Simulation summary

We ran rev-vdW-DF2//r2SCAN+rVV10 on the reaction O-H* + AlMe3 → O-AlMe2* + CH4 (first ligand exchange) on hydroxylated anatase TiO2(001), with 4.7 terminal OH per nm² (1.28 nm² cell) (remark: r2SCAN+rVV10 missed its lab check on barriers; other bonds change too) and found that its activation energy of the reverse reaction starting from the adsorbed products is 1.29 eV.
When host Hf-O bond close to the interface of an amorphous HfO2 film on amorphous InGa3Zn2O8 (3.0 Å into the amorphous HfO2 from interface 1, total charge 0, reaction: Hf-O + H2 → Hf-H + H-O) is calculated with HISS (remark: one path at one site in one model; the products have a lower arrangement; not checked against measurements), the Ea,rev is 0.38 eV.